Relaxed structures from a DFT study of interstitial H near the interface of amorphous Al2O3 on bixbyite In2O3(001)

They can include metastable forms and reference structures, such as a clean host or a free molecule. Learned potentials proposed many of the starting structures, and made any amorphous part.

A periodic cell (Al44HIn48O138, net moment 1 μB), relaxed in HSE06:
231
Lattice="10.1571 0 0 0 10.1571 0 0 0 26.5713" pbc="T T T"
O 6.47 4.013 0.152
O 1.954 4.487 0.26
O 3.883 9.48 0.354
In 2.684 7.779 0.969
In 7.878 2.694 1.126
In 0.099 4.948 1.099
In 0.219 9.842 1.088
In 7.629 7.76 1.165
In 5.296 0.57 1.257
In 2.721 2.792 1.254
In 5.37 5.438 1.282
O 9.316 1.249 2.093
O 1.207 6.439 2.136
O 6.325 9.097 2.128
O 4.205 4.043 2.234
O 4.019 6.794 2.329
O 1.726 9.173 2.408
O 3.672 1.344 2.546
O 8.746 4.139 2.476
O 6.809 6.349 2.525
O 9.089 8.673 2.473
O 6.505 1.737 2.621
O 1.376 3.644 2.68
In 7.832 0.134 3.332
In 2.665 5.252 3.323
In 9.987 2.682 3.686
In 0.492 7.764 3.654
In 5.528 7.772 3.673
In 4.927 2.686 3.768
In 2.673 0.164 3.994
In 7.804 5.232 4.063
O 4.013 8.738 4.75
O 1.36 1.71 4.826
O 6.452 3.692 4.82
O 9.115 6.814 4.795
O 6.796 9.2 4.848
O 8.755 1.283 4.862
O 3.669 4.148 4.906
O 1.739 6.368 4.874
O 6.328 6.449 5.228
O 1.262 9.12 5.198
O 4.107 1.347 5.272
O 9.217 4.041 5.25
In 0.166 0.507 6.215
In 2.694 2.717 6.222
In 7.786 2.708 6.22
In 5.228 4.915 6.235
In 0.169 5.594 6.214
In 2.683 7.792 6.207
In 7.764 7.789 6.202
In 5.236 9.98 6.201
O 6.345 1.375 7.175
O 1.278 4.063 7.203
O 4.108 6.454 7.199
O 9.192 9.133 7.16
O 6.805 4.134 7.549
O 8.748 6.374 7.545
O 3.653 9.221 7.538
O 1.722 1.299 7.577
O 9.122 1.742 7.631
O 1.353 6.829 7.633
O 6.42 8.766 7.614
O 4.03 3.681 7.672
In 7.762 0.183 8.375
In 2.692 5.264 8.422
In 0.5 2.727 8.746
In 4.871 7.812 8.733
In 9.972 7.805 8.727
In 5.577 2.714 8.754
In 2.685 0.185 9.091
In 7.788 5.251 9.068
O 6.422 6.825 9.815
O 6.799 1.291 9.935
O 4.025 1.754 9.942
O 9.128 3.689 9.872
O 1.338 8.779 9.875
O 8.734 9.236 9.905
O 1.719 4.168 9.981
O 3.637 6.406 9.977
O 1.259 1.401 10.343
O 6.375 4.068 10.292
O 9.219 6.463 10.317
O 4.097 9.169 10.309
In 5.247 5.605 11.231
In 7.741 7.808 11.207
In 5.211 0.542 11.288
In 2.682 2.729 11.317
In 7.784 2.723 11.255
In 0.16 4.928 11.288
In 2.689 7.852 11.296
In 0.116 10.031 11.25
O 4.146 4.069 12.189
O 6.288 9.133 12.212
O 9.177 1.394 12.376
O 1.243 6.465 12.441
O 6.42 1.804 12.639
O 8.749 4.152 12.616
O 6.829 6.357 12.56
O 9.065 8.804 12.591
O 1.683 9.246 12.61
O 1.37 3.7 12.741
O 4.039 6.902 12.71
O 3.599 1.341 12.868
In 7.679 0.129 13.399
In 2.756 5.302 13.41
In 4.919 2.756 13.825
In 5.639 7.684 13.811
In 0.348 7.848 13.776
In 9.963 2.799 13.851
In 7.886 5.322 14.133
In 2.394 0.256 14.218
O 3.777 4.217 14.833
O 8.902 7.017 14.859
O 6.926 8.949 14.87
O 4.066 8.956 15.047
O 0.967 1.596 15.117
O 6.679 3.52 15.091
O 8.589 1.088 15.21
O 5.686 1.199 15.219
O 6.126 6.105 15.235
O 9.292 4.16 15.32
H 3.495 8.22 15.331
O 0.968 9.171 15.263
O 2.401 6.444 15.43
Al 7.161 1.941 15.786
Al 7.97 8.079 15.945
Al 10.046 0.243 16.072
Al 4.678 0.147 16.15
O 3.218 1.105 16.233
Al 6.053 4.707 16.259
Al 3.103 4.889 16.337
O 1.576 3.919 16.429
Al 1.843 2.122 16.725
Al 10.128 4.687 16.74
O 9.112 9.058 16.926
Al 1.686 7.018 16.951
O 4.649 4.075 17.147
O 0.058 6.399 17.208
O 7.472 4.839 17.41
O 7.046 7.581 17.358
O 0.589 1.079 17.543
O 7.235 2.022 17.555
O 5.505 9.858 17.602
O 2.824 5.935 17.822
O 1.439 8.408 18.033
O 9.731 3.863 18.336
Al 7.962 3.409 18.435
Al 7.594 6.3 18.402
Al 9.807 8.19 18.371
O 2.43 2.777 18.46
Al 4.155 3.191 18.594
Al 5.834 8.253 18.593
Al 6.463 0.785 18.731
O 4.114 7.952 18.971
Al 0.749 0.72 19.282
O 4.963 1.77 19.376
Al 1.089 3.59 19.378
O 6.198 6.553 19.391
O 8.89 6.971 19.449
Al 2.579 8.679 19.381
Al 3.374 6.176 19.519
O 6.804 9.38 19.592
O 9.73 9.553 19.611
O 6.903 3.874 19.732
O 4.288 4.518 19.723
O 2.437 0.236 19.756
O 7.685 1.425 20.024
O 0.308 2.191 20.2
O 1.867 4.858 20.307
O 2.114 7.305 20.354
Al 5.956 5.289 20.615
Al 8.219 9.837 20.668
Al 3.931 0.992 20.792
Al 6.508 2.55 20.947
O 4.309 6.263 21.234
Al 8.573 6.786 21.268
O 3.109 2.45 21.537
Al 3.719 4.194 21.476
Al 9.301 2.266 21.614
O 5.544 1.213 21.744
O 7.327 5.664 21.723
Al 1.666 6.141 21.695
O 5.474 3.93 21.825
O 7.893 8.373 21.8
O 3.728 9.493 21.779
O 9.175 0.532 22.021
O 10.052 6.112 22.019
O 7.783 2.94 22.116
Al 3.992 7.716 22.224
O 0.167 3.397 22.533
O 2.527 4.655 22.723
Al 1.838 2.846 22.846
O 1.49 0.967 22.945
O 2.414 7.336 22.893
Al 6.949 4.226 23.113
Al 2.936 0 23.216
Al 0.008 0.073 23.417
Al 9.957 4.958 23.429
Al 6.949 8.305 23.357
Al 5.736 1.188 23.497
O 5.232 7.75 23.494
O 0.122 8.571 23.96
O 6.914 10.031 23.988
O 4.113 0.924 24.125
O 6.171 2.733 24.175
O 8.431 4.68 24.182
O 6.136 5.405 24.166
O 7.964 7.393 24.438
O 1.675 3.131 24.613
O 0.88 5.856 24.559
Al 1.77 7.704 24.575
O 2.506 9.356 24.667
O 9.502 1.063 24.783
Al 4.839 6.344 24.915
Al 2.342 4.855 25.159
O 4.122 4.581 25.297
Al 7.493 5.825 25.268
Al 7.938 0.362 25.39
Al 9.459 7.791 25.412
O 3.151 6.807 25.467
Al 0.482 2.253 25.598
Al 5.278 3.266 25.598
Al 3.234 0.48 25.768
O 6.036 6.719 26.293
O 0.895 8.071 26.322
O 8.629 9.162 26.319
O 4.224 2.007 26.436
O 1.598 1.168 26.541
O 6.947 1.181 26.519
O 8.801 6.358 26.543
O 9.59 3.229 26.561

A periodic cell (Al88HIn96O276, charge +1), relaxed in HSE06:
461
Lattice="10.1571 10.1571 0 -10.1571 10.1571 0 0 0 26.5713" pbc="T T T"
O -3.718 3.999 0.177
O -3.713 14.158 0.168
O 1.945 4.495 0.263
O 1.943 14.656 0.269
O -6.288 9.495 0.356
O 3.867 9.493 0.362
In -7.479 7.787 0.958
In 2.677 7.785 0.958
In -2.29 2.695 1.125
In 0.083 4.956 1.087
In 0.208 9.845 1.081
In -2.291 12.852 1.123
In 0.081 15.113 1.092
In 0.211 20.003 1.081
In 2.711 2.793 1.246
In -2.547 7.766 1.153
In 7.612 7.763 1.153
In -4.803 5.441 1.276
In 5.354 5.44 1.273
In -4.869 10.735 1.25
In 5.289 10.734 1.252
In 2.707 12.95 1.25
O -0.847 1.248 2.104
O 1.194 6.434 2.143
O -3.846 9.1 2.137
O 6.312 9.098 2.136
O -0.849 11.404 2.106
O 1.194 16.593 2.144
O -5.965 14.206 2.245
O 4.189 14.208 2.245
O -6.151 6.801 2.334
O 4.005 6.797 2.333
O -8.444 9.175 2.419
O 1.712 9.173 2.418
O -1.417 4.137 2.485
O -3.36 6.35 2.531
O -1.083 8.67 2.478
O -1.42 14.293 2.486
O -3.361 16.505 2.53
O -1.082 18.828 2.479
O -6.494 11.503 2.555
O 3.661 11.502 2.557
O -3.662 11.892 2.631
O 6.496 11.89 2.633
O 1.372 3.634 2.688
O 1.368 13.793 2.691
In 2.653 5.246 3.319
In -2.335 10.287 3.331
In 7.823 10.286 3.33
In 2.65 15.405 3.32
In -0.177 2.675 3.686
In -4.634 7.768 3.673
In 0.481 7.761 3.651
In 5.522 7.766 3.671
In -0.181 12.832 3.689
In 0.481 17.92 3.652
In -5.243 12.84 3.768
In 4.914 12.84 3.767
In -7.49 10.314 3.997
In 2.665 10.312 3.997
In -2.362 5.227 4.063
In -2.366 15.382 4.065
O 1.351 1.701 4.843
O -1.046 6.808 4.808
O -6.148 8.729 4.765
O 4.007 8.726 4.761
O 1.348 11.856 4.838
O -3.715 13.836 4.833
O 6.444 13.839 4.827
O -1.049 16.965 4.804
O 3.659 4.137 4.918
O 1.731 6.358 4.881
O -3.365 9.192 4.86
O 6.792 9.189 4.856
O -1.411 11.43 4.874
O 8.75 11.43 4.87
O 3.657 14.294 4.914
O 1.729 16.517 4.881
O -3.833 6.439 5.236
O 6.32 6.437 5.237
O -8.9 9.111 5.21
O 1.255 9.108 5.211
O -0.949 4.034 5.26
O -6.054 11.492 5.283
O 4.101 11.491 5.282
O -0.954 14.19 5.263
In 0.159 0.495 6.224
In -2.375 2.694 6.226
In 2.69 2.703 6.231
In 0.164 5.582 6.221
In -7.483 7.778 6.215
In -2.398 7.779 6.209
In 2.676 7.774 6.214
In 7.756 7.779 6.208
In -4.925 9.967 6.211
In 5.232 9.964 6.207
In 0.156 10.651 6.223
In -2.379 12.852 6.233
In 2.688 12.859 6.225
In -4.935 15.054 6.243
In 5.222 15.056 6.236
In 0.158 15.744 6.22
O 1.274 4.047 7.211
O -6.059 6.438 7.19
O 4.099 6.434 7.202
O -0.972 9.119 7.183
O -3.814 11.515 7.193
O 6.349 11.513 7.179
O 1.269 14.205 7.204
O -0.971 19.276 7.175
O 3.647 9.198 7.544
O -1.033 1.724 7.639
O -3.356 4.12 7.552
O -1.418 6.361 7.555
O 1.342 6.812 7.646
O -3.743 8.75 7.624
O 6.413 8.752 7.623
O -6.508 9.201 7.555
O -8.432 11.435 7.594
O 1.718 11.438 7.585
O -1.039 11.88 7.643
O -3.36 14.276 7.563
O -1.423 16.52 7.552
O 1.337 16.974 7.643
O -6.128 13.815 7.683
O 4.029 13.82 7.673
In 2.687 5.239 8.434
In -2.4 10.32 8.402
In 7.763 10.319 8.398
In 2.679 15.396 8.419
In -5.29 7.789 8.74
In 4.868 7.79 8.746
In 0.508 2.696 8.762
In -0.201 7.78 8.753
In 5.577 12.849 8.759
In -4.583 12.855 8.78
In 0.501 12.859 8.758
In -0.204 17.942 8.755
In -2.378 5.237 9.079
In -7.467 10.321 9.113
In 2.683 10.318 9.098
In -2.387 15.405 9.084
O -3.741 6.817 9.833
O 6.417 6.821 9.834
O -1.033 3.66 9.865
O 1.329 8.756 9.89
O -1.432 9.206 9.939
O 8.737 9.213 9.932
O 6.799 11.436 9.934
O 4.025 11.879 9.923
O -1.039 13.822 9.866
O 3.632 16.54 9.939
O 1.337 18.915 9.892
O 1.72 4.12 9.985
O 3.638 6.382 9.963
O -3.363 11.427 9.951
O -6.13 11.878 9.956
O 1.713 14.282 9.978
O -3.777 4.05 10.284
O -0.96 6.43 10.328
O -6.051 9.143 10.334
O 4.087 9.149 10.314
O 1.259 11.516 10.348
O -3.786 14.22 10.302
O -0.962 16.591 10.322
O 1.266 1.357 10.364
In -4.926 5.566 11.222
In -2.365 2.7 11.269
In 0.147 4.871 11.292
In 5.25 5.608 11.272
In -7.482 7.811 11.288
In -2.417 7.78 11.259
In 2.688 7.819 11.294
In 7.735 7.793 11.268
In 0.128 9.996 11.291
In -4.952 10.676 11.338
In 5.204 10.686 11.314
In 2.684 12.831 11.329
In -2.372 12.876 11.269
In 0.14 15.039 11.289
In 0.137 20.148 11.309
In -7.472 12.834 11.353
O 6.299 9.138 12.218
O -6.014 14.192 12.175
O 4.137 14.174 12.159
O 1.233 6.425 12.344
O -3.848 9.118 12.292
O 1.233 16.579 12.348
O -0.969 1.364 12.378
O -0.966 11.537 12.359
O -1.393 4.106 12.625
O -3.355 6.331 12.57
O -6.144 6.816 12.629
O -1.075 8.785 12.649
O -3.727 11.961 12.631
O 6.428 11.965 12.628
O -1.399 14.279 12.637
O -3.358 16.528 12.594
O -1.046 18.924 12.63
O 1.361 3.646 12.747
O 4.027 6.872 12.681
O -8.445 9.183 12.68
O 1.674 9.185 12.659
O 1.36 13.802 12.739
O 3.622 11.459 12.837
O -6.522 11.456 12.89
In 2.735 5.273 13.38
In -2.445 10.308 13.406
In 7.685 10.283 13.419
In 2.724 15.404 13.375
In -4.628 7.614 13.812
In 0.407 7.746 13.784
In -5.236 12.905 13.85
In 4.921 12.878 13.847
In 0.408 17.909 13.794
In -0.15 2.716 13.91
In 5.52 7.757 13.914
In -0.152 12.89 13.898
In -2.276 5.275 14.13
In -2.295 15.473 14.136
In -7.532 10.185 14.326
In 2.564 10.22 14.273
O 3.779 4.228 14.818
O -1.283 7.011 14.797
O 3.84 14.416 14.805
O -5.905 8.985 14.892
O 7 8.953 14.864
O -1.227 17.126 14.853
O -3.251 8.97 15.009
O 4.168 9.054 14.973
O 1.106 1.42 15.101
O -3.441 3.565 15.08
O 1.042 11.551 15.066
O -3.489 13.753 15.069
O -4.011 6.146 15.239
O 6.112 6.162 15.245
O 2.124 6.296 15.243
O -1.504 11.251 15.178
O 8.699 11.289 15.195
O -4.318 11.404 15.194
O 5.803 11.397 15.204
O 2.149 16.439 15.246
O -0.822 4.164 15.316
O -0.872 14.254 15.349
O 1.092 8.89 15.44
O 1.135 19.073 15.436
Al -4.655 9.817 15.774
Al -2.878 12.221 15.766
Al 7.256 12.15 15.783
Al 8.003 8.054 15.937
Al -2.13 8.008 15.977
Al -0.009 0.165 16.088
Al -0.018 10.318 16.086
Al 4.774 10.293 16.082
Al -4.134 4.732 16.244
O 3.329 11.314 16.234
Al 3.025 4.945 16.282
Al -4.149 14.923 16.26
Al 3.047 15.074 16.276
O 1.555 3.903 16.418
O -6.876 11.369 16.371
O 1.583 14.014 16.381
Al 0.006 4.785 16.723
Al 1.639 7.302 16.667
Al 1.907 12.238 16.715
Al 0.026 14.899 16.71
Al 1.658 17.414 16.687
Al 1.81 2.153 16.76
O -1.034 9.057 16.915
O -1.007 19.201 16.899
H -6.41 10.949 17.101
O -5.553 14.285 17.125
O 4.625 14.255 17.119
O 0.05 6.521 17.164
O 0.093 16.629 17.18
O -2.703 4.866 17.392
O -3.092 7.579 17.376
O 7.07 7.607 17.359
O -2.71 15.032 17.393
O 0.584 1.085 17.543
O -4.563 9.852 17.512
O 0.628 11.224 17.522
O -2.864 12.223 17.533
O 2.803 6.124 17.643
O 5.56 9.892 17.581
O 7.29 12.21 17.551
O 2.835 16.256 17.643
O 1.435 8.491 18.035
O 1.447 18.632 18.026
O -0.419 3.942 18.318
O -0.41 14.078 18.31
Al -2.179 3.456 18.421
Al -2.568 6.294 18.427
Al -0.317 8.149 18.374
O 2.438 12.941 18.447
Al -2.177 13.623 18.416
Al -2.569 16.478 18.403
Al -0.311 18.299 18.361
O 2.409 2.807 18.47
Al -4.311 8.266 18.608
Al 5.844 8.293 18.576
Al -6.018 13.382 18.559
Al 4.16 13.362 18.56
Al -3.676 10.975 18.688
Al 6.489 10.969 18.718
O -6.031 7.995 18.971
O 4.128 7.988 18.967
Al -9.426 10.87 19.284
Al 0.747 10.865 19.268
O -5.207 11.936 19.311
Al 1.086 13.748 19.345
Al 1.065 3.612 19.372
Al 3.323 6.219 19.403
O -3.952 6.593 19.413
O 6.203 6.595 19.394
Al -7.576 8.706 19.357
Al 2.591 8.716 19.351
O 4.992 11.969 19.376
Al 3.325 16.358 19.407
O -1.258 17.111 19.448
O -1.261 6.955 19.459
O -3.378 9.423 19.592
O 6.804 9.409 19.598
O -0.447 9.553 19.598
O -0.435 19.697 19.603
O -3.235 3.917 19.725
O 4.265 4.57 19.667
O -7.719 10.423 19.742
O -3.253 14.063 19.713
O 4.278 14.72 19.662
O 2.445 10.424 19.76
O -2.473 11.609 20.015
O 7.698 11.608 20.035
O 0.281 2.204 20.172
O 1.854 4.911 20.243
O 0.294 12.354 20.163
O 1.871 15.047 20.234
O 2.108 7.343 20.32
O 2.103 17.483 20.314
Al -4.225 5.32 20.613
Al -4.223 15.485 20.599
Al 8.221 9.84 20.66
Al -1.946 9.853 20.652
Al -6.238 11.181 20.765
Al 3.925 11.176 20.781
Al -3.654 12.74 20.924
Al 6.484 12.732 20.923
O -5.877 6.268 21.213
O 4.285 6.269 21.218
Al -1.595 6.795 21.269
Al -1.59 16.948 21.257
Al 3.697 4.252 21.43
Al 3.69 14.399 21.421
O -7.064 12.647 21.5
O 3.095 12.641 21.511
Al -0.898 2.274 21.578
Al -0.876 12.436 21.576
O -2.852 5.685 21.738
Al 1.661 6.178 21.652
O -4.632 11.408 21.716
O 5.528 11.395 21.738
O -2.847 15.838 21.725
Al 1.664 16.323 21.651
O -2.276 8.387 21.789
O 7.892 8.378 21.797
O -6.428 9.512 21.767
O 3.732 9.511 21.779
O -4.704 14.113 21.79
O 5.445 14.11 21.794
O -0.107 6.133 22.011
O -0.988 10.705 22.008
O 9.172 10.699 22.014
O -0.104 16.282 22.003
O -2.404 2.954 22.112
O -2.387 13.116 22.104
Al -6.174 7.728 22.195
Al 3.985 7.729 22.199
O 0.144 3.404 22.5
O 0.154 13.561 22.503
O 2.487 4.681 22.679
O 2.488 14.839 22.675
Al 1.822 2.87 22.812
Al 1.829 13.026 22.82
O 2.404 7.358 22.876
O -8.666 11.143 22.941
O 1.49 11.143 22.948
O 2.402 17.516 22.871
Al -3.217 4.247 23.097
Al -3.211 14.411 23.088
Al -7.222 10.17 23.203
Al 2.935 10.168 23.211
Al -3.223 8.321 23.341
Al 6.94 8.316 23.345
Al 0.006 0.093 23.406
Al -0.192 4.968 23.409
Al 0.002 10.251 23.403
Al -0.188 15.126 23.407
O 5.223 7.75 23.486
O -4.937 7.752 23.481
Al -4.431 11.369 23.469
Al 5.728 11.364 23.485
O 0.118 8.593 23.962
O -3.259 10.049 23.973
O 6.902 10.043 23.983
O 0.12 18.748 23.965
O -6.048 11.098 24.118
O 4.108 11.095 24.13
O -1.722 4.703 24.169
O -4.027 5.409 24.178
O -3.993 12.906 24.165
O 6.16 12.906 24.177
O -1.719 14.86 24.165
O -4.024 15.565 24.175
O -2.206 7.421 24.437
O -2.202 17.573 24.442
O 1.647 3.164 24.591
O 0.871 5.882 24.562
Al 1.765 7.717 24.555
O 1.65 13.323 24.597
O 0.871 16.041 24.562
Al 1.766 17.876 24.551
O -7.651 9.368 24.658
O 2.503 9.366 24.665
O -0.664 1.072 24.783
O -0.668 11.231 24.779
Al -5.326 6.362 24.904
Al 4.833 6.363 24.901
Al 2.325 4.872 25.159
Al -2.658 5.848 25.246
Al 2.324 15.033 25.166
Al -2.657 15.999 25.249
O 4.106 4.597 25.288
O 4.105 14.755 25.296
Al -0.703 7.809 25.405
Al -2.233 10.527 25.376
Al 7.929 10.523 25.382
Al -0.699 17.961 25.407
O 3.143 6.826 25.471
O 3.142 16.984 25.468
Al 0.47 2.269 25.583
Al 0.469 12.425 25.583
Al -4.892 13.438 25.581
Al 5.26 13.437 25.591
Al -6.927 10.648 25.754
Al 3.227 10.646 25.761
O -4.128 6.73 26.298
O 6.03 6.728 26.297
O 0.884 8.094 26.334
O -1.54 9.174 26.321
O 8.621 9.17 26.324
O 0.889 18.252 26.334
O -5.942 12.175 26.435
O 4.212 12.174 26.443
O -1.363 6.369 26.539
O -8.567 11.344 26.536
O -3.214 11.335 26.526
O 1.587 11.343 26.538
O 6.946 11.332 26.53
O -1.361 16.522 26.543
O -0.577 3.233 26.567
O -0.577 13.389 26.568
